First-principles data

## BPSG with an atomic ratio B:P:Si = 3:2:14 (modeled as Si28B6P4O75), reaction Si-O + HCl → Si-Cl + H-O of one molecule with one Si-O bond, breaking one 1.61 Å bond, chosen for its low saddle-point energy, between an attacked Si with 4 O ligands and a leaving O linking 2 Si at an angle of 140°
PBE0-D3(BJ) on r2SCAN+rVV10 geometries results
remark: the glass is a bond-switching model; the highest of 2 saddles; the attacked bond doesn't fully break
calculated gap of the cell at Γ (at the transition state): 6.72 eV

## LaAlO3 in non-crystalline form, reaction La-O + HCl → La-Cl + H-O of one molecule with one La-O bond, one reaction site selected for a low transition state, bond length 2.5 Å, 6 O on the attacked La, 1 Al and 3 La on the leaving O, angles to that bond at O of 91°, 111° and 141°
PBE0-D3(BJ) on r2SCAN+rVV10 geometries results
remark: a learned potential made the glass; the molecule falls apart with no barrier
calculated gap of the cell at Γ (in the product): 6.13 eV

## GeS2 in non-crystalline form, reaction S-S + NH3 → S-NH2 + H-S of one molecule with one S-S bond, d(S–S) = 2.02 Å for a single typical bond, attacked S: 1 S, 1 Ge, leaving S: 1 S, 1 Ge, 105° to the bond
r2SCAN+rVV10 results
remark: a learned potential made the glass
calculated gap of the cell at Γ (before the molecule comes): 1.73 eV
calculated gap of the cell at Γ (with the molecule beside it, before it reacts): 1.73 eV
calculated gap of the cell at Γ (in the product): 1.74 eV

## FSG (SiOF) with 7 at.% F (modeled as Si36F8O68), reaction Si-O + H2S → Si-SH + H-O of one molecule with one Si-O bond, at one Si–O–Si linkage of 128°, 1.63 Å breaking bond selected for a low-energy final state, target Si bonded to 4 O, leaving O to 2 Si
PBE0-D3(BJ) on r2SCAN+rVV10 geometries results
remark: the glass is a bond-switching model
calculated gap of the cell at Γ (before the molecule comes): 8.41 eV
calculated gap of the cell at Γ (with the molecule beside it, before it reacts): 6.32 eV
calculated gap of the cell at Γ (at the transition state): 5.93 eV
calculated gap of the cell at Γ (in the product): 6.70 eV

## a-SiC:H (42 at.% H, Si40C44H60), reaction Si-C + H2S → Si-SH + H-C of one molecule with one Si-C bond, one 1.89 Å Si–C bond selected for low product energy, attacked Si with 4 C neighbours, leaving C with 1 H and 3 Si neighbours at 84°, 113° and 116° to the bond
PBE0-D3(BJ) on r2SCAN+rVV10 geometries results
remark: the glass is a bond-switching model
calculated gap of the cell at Γ (before the molecule comes): 4.57 eV
calculated gap of the cell at Γ (with the molecule beside it, before it reacts): 4.55 eV
calculated gap of the cell at Γ (in the product): 4.62 eV

## amorphous SiBCN with 8% H (modelled as Si28B24N54C8H10), reaction Si-C + CH3OH → Si-OCH3 + H-C of one molecule with one Si-C bond, at one 1.82 Å bond picked for a low transition state, with the attacked Si bonded to 3 N and 1 C, and the leaving C to 1 B and 2 Si at angles of 106° and 133° to the bond
PBE0-D3(BJ) on r2SCAN+rVV10 geometries results
remark: the glass is a bond-switching model; this glass's gap and easiest reactions may be those of defects; the attacked bond doesn't fully break
calculated gap of the cell at Γ (at the transition state): 4.12 eV
calculated gap of the cell at Γ (in the product): 4.21 eV

## Ta2O5 in non-crystalline form, reaction Ta-O + H2S → Ta-SH + H-O of one molecule with one Ta-O bond, for one 2.01 Å Ta–O bond chosen for its low-energy transition state, attacked Ta coordinated by 5 O, leaving O by 3 Ta, Ta–O–Ta angles 100° and 141° to that bond
PBE0-D3(BJ) on r2SCAN+rVV10 geometries results
remark: a learned potential made the glass; the attacked bond doesn't fully break; the product is barely a minimum
calculated gap of the cell at Γ (at the transition state): 4.45 eV
calculated gap of the cell at Γ (in the product): 4.29 eV

## SrTiO3 in non-crystalline form, reaction Ti-O + HF → Ti-F + H-O of one molecule with one Ti-O bond, at one 1.84 Å bond picked for a low product, with the attacked Ti bonded to 5 O, and the leaving O to 1 Ti and 4 Sr at angles of 89°, 95°, 105° and 159° to the bond
PBE0-D3(BJ) on r2SCAN+rVV10 geometries results
remark: a learned potential made the glass
calculated gap of the cell at Γ (before the molecule comes): 5.65 eV

## InGaZnO4 in non-crystalline form, reaction In-O + NH3 → In-NH2 + H-O of one molecule with one In-O bond, one site picked for a low TS, d(In–O) = 2.09 Å, CN(attacked In) = 5 O, CN(leaving O) = 1 Zn + 2 In, angles to the bond at O = 93°, 132°
PBE0-D3(BJ) on r2SCAN+rVV10 geometries results
remark: a learned potential made the glass; a higher saddle may lie on the way
calculated gap of the cell at Γ (at the transition state): 3.03 eV

## amorphous SnO2, reaction Sn-O + CH3OH → Sn-OCH3 + H-O of one molecule with one Sn-O bond, at one 2.28 Å bond picked as typical, with the attacked Sn bonded to 6 O, and the leaving O to 3 Sn at angles of 100° and 136° to the bond
PBE0-D3(BJ) on r2SCAN+rVV10 geometries results
remark: a learned potential made the glass; the molecule falls apart with no barrier
calculated gap of the cell at Γ (in the product): 3.03 eV

## a-SiO_x with x = 1.5 (simulation cell: Si44O66), reaction Si-O + H2 → Si-H + H-O of one molecule with one Si-O bond, at a typical Si–O–Si linkage of 156°, breaking bond 1.6 Å, target Si bonded to 4 O, leaving O to 2 Si
PBE0-D3(BJ) on r2SCAN+rVV10 geometries results
remark: the glass is a bond-switching model; the attacked bond doesn't fully break
calculated gap of the cell at Γ (in the product): 4.55 eV

## Ta3N5 in non-crystalline form, reaction Ta-N + NH3 → Ta-NH2 + H-N of one molecule with one Ta-N bond, single site chosen for a low-energy TS and product: bond length 2.2 Å, Ta under attack bound to 6 N, departing N bound to 3 Ta with angles of 94° and 172° to that bond
r2SCAN+rVV10 results
remark: a learned potential made the glass
calculated gap of the cell at Γ (before the molecule comes): 1.62 eV
calculated gap of the cell at Γ (with the molecule beside it, before it reacts): 1.66 eV

## Zr2Al2O7 in non-crystalline form, reaction Zr-O + H2 → Zr-H + H-O of one molecule with one Zr-O bond, at one representative 2.16 Å Zr–O bond, attacked Zr coordinated by 6 O, leaving O by 1 Al and 2 Zr at 117° and 125° to that bond
PBE0-D3(BJ) on r2SCAN+rVV10 geometries results
remark: a learned potential made the glass; the attacked bond doesn't fully break
calculated gap of the cell at Γ (at the transition state): 5.71 eV
calculated gap of the cell at Γ (in the product): 5.96 eV

## Y2Si2O7 in non-crystalline form, reaction Si-O + HF → Si-F + H-O of one molecule with one Si-O bond, attack at Si 4-fold coordinated by O, leaving O linked to 1 Si and 2 Y at 92° and 122° to the reacting bond, one 1.65 Å bond chosen for low product energy
PBE0-D3(BJ) on r2SCAN+rVV10 geometries results
remark: a learned potential made the glass
calculated gap of the cell at Γ (before the molecule comes): 6.63 eV

## TiO2 in non-crystalline form, reaction Ti-O + CH3OH → Ti-OCH3 + H-O of one molecule with one Ti-O bond, at one Ti–O–Ti linkage of 155°, 1.93 Å breaking bond selected for a low-energy final state, target Ti bonded to 5 O, leaving O to 2 Ti
PBE0-D3(BJ) on r2SCAN+rVV10 geometries results
remark: a learned potential made the glass
calculated gap of the cell at Γ (before the molecule comes): 4.97 eV
calculated gap of the cell at Γ (with the molecule beside it, before it reacts): 4.78 eV

## La2Hf2O7 in non-crystalline form, reaction La-O + HCl → La-Cl + H-O of one molecule with one La-O bond, at one typical 2.55 Å bond of the attacked LaO8 unit, leaving-group O attached to 2 Hf and 2 La, its other bonds at 95°, 99° and 129° to this one
r2SCAN+rVV10 results
remark: a learned potential made the glass; the molecule falls apart with no barrier; the attacked bond doesn't fully break
calculated gap of the cell at Γ (in the product): 4.11 eV

## amorphous carbon hydrogenated to 36 at.% H (model composition C96H54), reaction C=C + HBr → C(Br)-CH of one molecule with one C=C bond, at one 1.37 Å bond picked for a low product, with the attacked C bonded to 1 H and 2 C, and the double bond's other C to 3 C at angles of 108° and 127° to the bond
PBE0-D3(BJ) on r2SCAN+rVV10 geometries results
remark: the glass is a bond-switching model; the molecule is no longer intact at the start
calculated gap of the cell at Γ (with the molecule beside it, before it reacts): 2.33 eV

## In2O3 in non-crystalline form, reaction In-O + H2 → In-H + H-O of one molecule with one In-O bond, one scissile bond of 2.13 Å picked for a low-energy TS, attacked In centre bearing 5 O, departing O bearing 4 In at 102°, 112° and 141° to the scissile bond
PBE0-D3(BJ) on r2SCAN+rVV10 geometries results
remark: a learned potential made the glass
calculated gap of the cell at Γ (before the molecule comes): 2.91 eV
calculated gap of the cell at Γ (with the molecule beside it, before it reacts): 2.83 eV

## ZnSnO3 in non-crystalline form, reaction Zn-O + HCl → Zn-Cl + H-O of one molecule with one Zn-O bond, at one 2 Å bond picked for a low transition state and for a low product, with the attacked Zn bonded to 4 O, and the leaving O to 1 Zn and 2 Sn at angles of 102° and 117° to the bond
PBE0-D3(BJ) on r2SCAN+rVV10 geometries results
remark: a learned potential made the glass
calculated gap of the cell at Γ (before the molecule comes): 3.13 eV

## amorphous Zn2SiO4, reaction Zn-O + HF → Zn-F + H-O of one molecule with one Zn-O bond, at one 1.95 Å bond picked as typical, with the attacked Zn bonded to 4 O, and the leaving O to 1 Si and 2 Zn at angles of 109° and 135° to the bond
PBE0-D3(BJ) on r2SCAN+rVV10 geometries results
remark: a learned potential made the glass; the attacked bond doesn't fully break; a higher saddle may lie on the way
calculated gap of the cell at Γ (at the transition state): 4.89 eV